Calculated properties

* silanol-terminated SiO₂ (α-cristobalite, (101) face) with 4.9 single ≡Si–OH sites per nm², C atom (in a molecule with no bond to the surface; bonded to 3 H and C; one of 2 alike) of intact adsorbed 3-hexyne, areal coverage of 0.61 per square nanometer: HSE06 ΔSCF on r2SCAN+rVV10 geometries (remark: its lab check passed, but had no case like this) C 1s core-level binding energy (CLBE, from the surface's pre-adsorption vacuum level, aligned to one measured peak) 290.15 eV